{"formula": "TiIrCu4", "sg": "F-43m, cubic", "xc": "PBEsol", "heat of formation [eV per atom]": -0.17}
{"formula": "Li6NI3", "sg": "P-3m1, trigonal", "xc": "PBEsol+D3(BJ)", "heat of formation [eV per atom]": -1.10}
{"formula": "Sr2PtAl", "sg": "R3m, rhombohedral", "xc": "rev-vdW-DF2", "remark": "doubtful: it includes the strain energy of another functional's geometry", "heat of formation [eV per atom]": -0.65}
{"formula": "Ti2NiAg", "sg": "Fm-3m, cubic", "xc": "SCAN", "remark": "doubtful: it includes the strain energy of another functional's geometry", "heat of formation [eV per atom]": -0.04}
{"formula": "SrCaPCl", "sg": "P3m1", "xc": "PBEsol", "heat of formation [eV per atom]": -1.68}
{"formula": "BaAgBr6", "sg": "R-3m, rhombohedral", "xc": "PBEsol", "heat of formation [eV per atom]": -1.01}
{"formula": "Au6InSn", "sg": "Fm-3m", "xc": "PET-OMat-S (machine-learned potential)", "heat of formation [eV per atom]": -0.06}
{"formula": "ilmenite-type LiAsO3", "xc": "TM", "heat of formation [eV per atom]": -1.72}